Calculated properties

Compound & Symmetry & Case & Theory & Remark & Algebraically smallest eigenvalue of P$_{ij}$, the elastic dipole tensor, in the 0 charge state (positive if the crystal expands) [eV] & Intermediate eigenvalue of the elastic dipole tensor in charge state 0 (positive for lattice expansion) [eV] & P$_{1}$ in the 0 charge state (elastic dipole principal values ordered P$_{1}$ ≥ P$_{2}$ ≥ P$_{3}$, positive for dilatation of the crystal) [eV] \\
\hline
3C-silicon carbide & F$\bar{4}$3m & missing silicon atom paired with a hydrogen interstitial, ground-state configuration in each charge state & HSE06 hybrid DFT & the spin is unsure; not checked against measurements & 4.3 & 6.2 & 7.2 \\